Computed values

Formula	Case	Theory	Remark	Final-state energy on the reaction path, measured from the unreacted neutral site and isolated NH3 [eV]
regular Ge-Ge bond near the nitrided GeO2/Ge(001) interface	1.1 Å into the Ge from interface 2, total charge 0, reaction: among the atoms of Ge-Ge + NH3, a step that breaks Ge-N, Ge-Ge and N-H and forms Ge-H, Ge-H, Ge-O and Ge-N	r²SCAN+rVV10	one path at one site in one model; an end point may not be fully relaxed; not checked against measurements	0.99